| Crystal | Case | Functional | Remark | Result |
|---|---|---|---|---|
| Ge(100)(2×1) with two H atoms per dimer (one on each Ge) | etch step (*Ge)2(*GeH)GeH + HBr(g) → (*Ge)(*GeH)GeHBr + *GeH (HBr breaking the Ge-Ge back bond), 1.28 nm² surface cell | r2SCAN+rVV10 | not checked against measurements | adsorption energy before reaction (negative if bound) -0.21 eV; reaction energy (from the separated reactants to the product) -0.02 eV |
| monolayer MoS2, with one top S in 16 missing | reaction TiCl4 → TiCl3* + Cl* (dissociative adsorption), 1.40 nm² surface cell | rev-vdW-DF2//r2SCAN+rVV10 | not checked against measurements | adsorption energy before reaction (negative if bound) -0.45 eV; reaction energy (from the separated reactants to the product, at the best site found) 0.35 eV |
| β-Si3N4(0001) with 6.0 NH2 and 6.0 NH per nm² | reaction N-H* + Ta(NtBu)(NMe2)3 → N-Ta(NtBu)(NMe2)2* + HNMe2 (first ligand exchange), 1.50 nm² cell | HSE06-D3(BJ)//r2SCAN+rVV10 with a ωB97M-V cluster correction | not checked against measurements | adsorption energy before reaction (negative if bound) -0.96 eV; reaction energy (from the separated reactants to the separated products) -0.85 eV; reaction energy (from the separated reactants to the adsorbed products, before desorption) -0.96 eV; desorption energy of the gaseous product 0.11 eV |
| F-covered amorphous SiO$_2$ (4.1 F atoms/nm²) | etch step (*O)2SiF2 + CF3(g) → (*O)SiF2(CF3) + *O• (CF3• breaking the Si-O back bond, from the Si side; once the site has reacted with 1 HF), initial Si site coordination: 2 F at 1.56/1.57 Å + 2 O at 1.60/1.60 Å, A$_{cell}$ = 1.45 nm² | r2SCAN+rVV10 | not checked against measurements; one patch of a glass that a learned potential made; one site of one small amorphous model; the surface is metastable, as it has a lower form | adsorption energy before reaction (negative if bound) -0.27 eV; reaction energy (from the separated reactants to the product) 2.23 eV |
| (01$\bar{1}$2) InF$_3$ surface | ligand transfer F* + CCl4 → Cl* + CFCl3, which hands Cl to a top In atom (originally bonded to 6 F), 1.17 nm² surface cell | RPBE//r2SCAN+rVV10 | not checked against measurements | adsorption energy before reaction (negative if bound) 0.32 eV; reaction energy (from the separated reactants to the separated products) -0.43 eV; reaction energy (from the separated reactants to the adsorbed products, before desorption) 0.33 eV |
| bare InP(110) | etch step *InCl + Cl2(g) → *InCl-Cl + Cl (on 1 P), where Cl is shared with In (Cl2 splitting its Cl-Cl bond; once the site has reacted with 1 Cl2), 1.47 nm² cell | rev-vdW-DF2//r2SCAN+rVV10 | not checked against measurements | adsorption energy before reaction (negative if bound) -0.75 eV; reaction energy (from the separated reactants to the product) -2.27 eV |
| F-covered amorphous HfO$_2$ (6.7 F atoms/nm²) | ligand transfer F* + GeCl4 → Cl* + GeFCl3, which hands Cl to a top Hf atom (originally bonded to 5 F and 1 O), 1.19 nm² surface cell | rev-vdW-DF2//r2SCAN+rVV10 | not checked against measurements; one patch of a glass that a learned potential made; the surface is metastable, as it has a lower form | adsorption energy before reaction (negative if bound) -0.56 eV; reaction energy (from the separated reactants to the separated products) 0.38 eV; reaction energy (from the separated reactants to the adsorbed products, before desorption) -0.05 eV; desorption energy of the gaseous product 0.43 eV |
| bare NiO(100) | etch step CF3I(g) → CF3 (near the surface, with no covalent bond to it) + I (on 2 Ni) (CF3I breaking its C-I bond), 1.38 nm² cell | RPBE//r2SCAN+rVV10 | not checked against measurements; no Hubbard U | adsorption energy before reaction (negative if bound) 0.26 eV |
| Si$_{0.5}$Ge$_{0.5}$(100)-(2×1), with one Cl on each dimer atom | etch step (*Ge)2(*SiCl)GeCl + Cl(g) → Ge-Cl-Si, with the radical bridging the two atoms whose bond has parted (Cl• breaking the Ge-Si dimer bond, from the Ge side), before the step the site Ge has bonds of 2.16 (to Cl), 2.44 and 2.45 (to Ge) and 2.47 Å (to Si), 1.22 nm² slab cell | HSE06-D3(BJ)//r2SCAN+rVV10 | not checked against measurements; one random arrangement of the alloy; without the halogen atom's spin-orbit coupling | adsorption energy before reaction (negative if bound) -0.20 eV |
| bare InSb(110) | reaction In(CH3)3(g) → In(CH3)2* + CH3* (dissociative adsorption; In(CH3)2 goes to the Sb atom and CH3 to the In atom) at two bonded surface atoms (bare In and bare Sb), 1.80 nm² surface cell | ωB97M-V//r2SCAN+rVV10 | not checked against measurements | adsorption energy before reaction (negative if bound) -0.84 eV; reaction energy (from the separated reactants to the product) -1.45 eV |
| hydroxylated α-Al2O3(0001), with 15.3 bridging OH per nm² | reaction O-ZrCl3* + H2O → O-ZrCl2(OH)* + HCl (co-reactant's ligand exchange; following O-H* + ZrCl4 → O-ZrCl3* + HCl; the grafted Zr is bonded to one O and two OH of the surface), 1.37 nm² cell | HSE06-D3(BJ)//r2SCAN+rVV10 | not checked against measurements | adsorption energy before reaction (negative if bound) -0.74 eV; reaction energy (from the separated reactants to the separated products) 0.47 eV; reaction energy (from the separated reactants to the adsorbed products, before desorption) -0.10 eV; desorption energy of the gaseous product 0.57 eV |
| diamond(111) with one H on each top C atom | etch step (*C)3CH + CH3(g) → (*C)3C• + CH4(g) (CH3• taking H), 0.88 nm² surface cell | r2SCAN+rVV10 | not checked against measurements | adsorption energy before reaction (negative if bound) -0.12 eV; reaction energy (from the separated reactants to the separated products) -0.28 eV; reaction energy (from the separated reactants to the adsorbed products, before desorption) -0.43 eV; desorption energy of the gaseous product 0.15 eV |
| clean InAs(001)-β2(2×4) | reaction HCl(g) → Cl* + H* (dissociative adsorption) at the two atoms of one dimer (bare As and bare As), the dimer is a top one, 2.96 nm² cell | rev-vdW-DF2//r2SCAN+rVV10 | not checked against measurements | adsorption energy before reaction (negative if bound) -0.27 eV; reaction energy (from the separated reactants to the product) 0.33 eV |
| 4H-SiC(000$\bar{1}$) slab whose top-layer C atoms are each capped with a single H | etch step (*Si)3CH + H(g) → (*Si)2CH2 + *Si• (H• breaking the C-Si back bond, from the C side), 0.98 nm² surface cell | HSE06-D3(BJ)//r2SCAN+rVV10 with a ωB97M-V cluster correction | not checked against measurements; on the hexagonally stacked one of this polytype's two terraces | adsorption energy before reaction (negative if bound) 0.04 eV; reaction energy (from the separated reactants to the product) 0.59 eV |
| (100) LiF surface | ligand transfer F* + SiBr(CH3)3 → Br* + SiF(CH3)3, which hands Br to a top Li atom (originally bonded to 5 F), 1.18 nm² surface cell | RPBE//r2SCAN+rVV10 | not checked against measurements | adsorption energy before reaction (negative if bound) 0.34 eV; reaction energy (from the separated reactants to the adsorbed products, before desorption) 1.02 eV; reaction energy (from the separated reactants to the separated products, in the surface's lowest form found) 0.12 eV |
| pristine rutile TiO$_2$(110) | ligand transfer O* + BF3 → O-BF2* + F*, which hands F to a top Ti atom (originally bonded to 5 O), 1.15 nm² surface cell | rev-vdW-DF2//r2SCAN+rVV10 | not checked against measurements; sensitive to the slab's thickness | adsorption energy before reaction (negative if bound) -0.80 eV; reaction energy (from the separated reactants to the product) -1.27 eV; reaction energy (from the separated reactants to the product, at the best site found) -1.31 eV |
| hydroxylated beta-Ga$_2$O$_3$ (010) surface with 5.8 terminal and 5.8 bridging OH groups per square nanometre | reaction O-SnI3* + H2O → O-SnI2(OH)* + HI (co-reactant's ligand exchange; following O-H* + SnI4 → O-SnI3* + HI; the grafted Sn is bonded to one O and two OH of the surface), 1.37 nm² surface cell | r2SCAN+rVV10 | not checked against measurements | adsorption energy before reaction (negative if bound) -0.98 eV; reaction energy (from the separated reactants to the separated products) 0.59 eV; reaction energy (from the separated reactants to the separated products, at the best site found) 0.41 eV |
| bare AlN (10$\bar{1}$0) surface | reaction C3H8(g) → CH(CH3)2* + H* (dissociative adsorption; CH(CH3)2 goes to the Al atom and H to the N atom) at two top atoms that face each other across a trough (bare Al and bare N), 1.23 nm² supercell | RPBE//r2SCAN+rVV10 | not checked against measurements | adsorption energy before reaction (negative if bound) 0.13 eV; reaction energy (from the separated reactants to the product) -0.23 eV |
| Si(100)-(2×1), with one F on each dimer atom | etch step (*Si)SiF3 + Br2(g) → *SiBr + SiBrF3(g) (Br2 breaking the last Si-Si back bond; once the site has reacted with 2 F2), 1.18 nm² cell | HSE06-D3(BJ)//r2SCAN+rVV10 | not checked against measurements | adsorption energy before reaction (negative if bound) -0.27 eV |
| clean silver (111) surface | reaction H2 → H* + H* (dissociative adsorption), 1.15 nm² surface cell | r2SCAN+rVV10 | not checked against measurements | adsorption energy before reaction (negative if bound) -0.04 eV; reaction energy (from the separated reactants to the product) 0.53 eV; reaction energy (from the separated reactants to the product, at the best site found) 0.18 eV |
| hydroxylated In$_2$O$_3$ (bixbyite) (111), 3.4 bridging OH/nm^2 | reaction O-SnBr3* + H2O → O-SnBr2(OH)* + HBr (co-reactant's ligand exchange; following O-H* + SnBr4 → O-SnBr3* + HBr; the grafted Sn is bonded to one O and one OH of the surface), 1.78 nm² surface cell | rev-vdW-DF2//r2SCAN+rVV10 | not checked against measurements | adsorption energy before reaction (negative if bound) -0.94 eV; reaction energy (from the separated reactants to the separated products) 0.67 eV; reaction energy (from the separated reactants to the adsorbed products, before desorption) 0.41 eV; desorption energy of the gaseous product 0.27 eV |
| glassy HfF$_4$ | ligand transfer F* + SiBr4 → Br* + SiFBr3, which hands Br to a top Hf atom (originally bonded to 6 F), 1.39 nm² surface cell | RPBE//r2SCAN+rVV10 | not checked against measurements; one site of one small amorphous model | adsorption energy before reaction (negative if bound) 0.72 eV; reaction energy (from the separated reactants to the separated products) -0.08 eV; reaction energy (from the separated reactants to the adsorbed products, before desorption) 0.68 eV; desorption energy of the gaseous product -0.75 eV |
| hydroxylated wurtzite ZnO(0001) surface with a bridging OH density of 5.6 nm⁻² | reaction O-Sn(NMe2)3* + H2O → O-Sn(NMe2)2(OH)* + HNMe2 (co-reactant's ligand exchange; following O-H* + Sn(NMe2)4 → O-Sn(NMe2)3* + HNMe2; the grafted Sn is bonded to one O and one OH of the surface), 1.08 nm² surface cell | RPBE//r2SCAN+rVV10 | not checked against measurements; the polar slab has an unscreened field | adsorption energy before reaction (negative if bound) -0.62 eV; reaction energy (from the separated reactants to the separated products) -0.82 eV; reaction energy (from the separated reactants to the separated products, at the best site found) -1.57 eV; reaction energy (from the separated reactants to the adsorbed products, before desorption) -0.68 eV; desorption energy of the gaseous product -0.13 eV |
| bare (110) facet of GaP | etch step *GaF2 + HF(g) → *GaF2-F + H (on 1 P), where F is shared with Ga (HF splitting its H-F bond; once the site has reacted with 2 HF), 1.25 nm² surface cell | r2SCAN+rVV10 | not checked against measurements | adsorption energy before reaction (negative if bound) -0.86 eV; reaction energy (from the separated reactants to the product) -0.97 eV |
| bare GaAs(110) | reaction PH2C(CH3)3(g) → PHC(CH3)3* + H* (dissociative adsorption; PHC(CH3)3 goes to the As atom and H to the Ga atom) at two top atoms that face each other across a trough (bare Ga and bare As), 1.35 nm² surface cell | RPBE//r2SCAN+rVV10 | not checked against measurements | adsorption energy before reaction (negative if bound) -0.23 eV; reaction energy (from the separated reactants to the product) 0.71 eV |
| OH-terminated amorphous InGaZnO$_4$ (6.9 OH nm⁻²) | reaction OH* + EtSH → SEt* + H2O (surface group's replacement), 1.16 nm² supercell | HSE06-D3(BJ)//r2SCAN+rVV10 | not checked against measurements; one patch of a glass that a learned potential made | adsorption energy before reaction (negative if bound) -0.76 eV; reaction energy (from the separated reactants to the separated products, at the best site found) -0.77 eV; reaction energy (from the separated reactants to the adsorbed products, before desorption) -0.88 eV |
| clean InN(0001)-(2×2) surface with In adatoms | reaction SiH2Cl2(g) → SiH2Cl* + Cl* (dissociative adsorption; SiH2Cl goes to the In adatom and Cl to the In rest atom) at an adatom and the nearest rest atom (bare In and bare In), 1.30 nm² surface cell | rev-vdW-DF2//r2SCAN+rVV10 | not checked against measurements; its electronic state is in doubt | adsorption energy before reaction (negative if bound) -0.46 eV |
| β-ZrF4(100) | ligand transfer F* + Al(CH3)2(OCH3) → OCH3* + AlF(CH3)2, which hands OCH3 to a top Zr atom (originally bonded to 6 F), 1.54 nm² cell | ωB97M-V//r2SCAN+rVV10 | not checked against measurements | adsorption energy before reaction (negative if bound) -2.43 eV; reaction energy (from the separated reactants to the separated products) -0.65 eV; reaction energy (from the separated reactants to the adsorbed products, before desorption) -2.49 eV; desorption energy of the gaseous product 1.84 eV |
| ScF3(100) at its fivefold site | ligand transfer F* + GaCl3 → Cl* + GaFCl2, which hands Cl to a top Sc atom (originally bonded to 5 F), 1.62 nm² cell | ωB97M-V//r2SCAN+rVV10 | not checked against measurements | adsorption energy before reaction (negative if bound) -2.20 eV; reaction energy (from the separated reactants to the separated products) 0.35 eV |
| bare (100) facet of MgO | ligand transfer O* + CH3COCl → O-CO(CH3)* + Cl*, which hands Cl to a top Mg atom (originally bonded to 5 O), 1.41 nm² surface cell | ωB97M-V//r2SCAN+rVV10 | not checked against measurements | adsorption energy before reaction (negative if bound) -0.56 eV; reaction energy (from the separated reactants to the product) -1.55 eV |
| bare Cu(100) | reaction AlMe3 → AlMe2* + Me* (dissociative adsorption), 1.01 nm² cell | RPBE//r2SCAN+rVV10 | not checked against measurements | adsorption energy before reaction (negative if bound) 0.20 eV; reaction energy (from the separated reactants to the product) 0.30 eV |
| bare Pt(111) | reaction CCTBA → CO* + C11H10Co2O5* (dissociative adsorption), 1.07 nm² cell | rev-vdW-DF2//r2SCAN+rVV10 | not checked against measurements; its electronic state is in doubt | adsorption energy before reaction (negative if bound) -2.32 eV; reaction energy (from the separated reactants to the product) -2.60 eV; reaction energy (from the separated reactants to the product, at the best site found) -4.51 eV |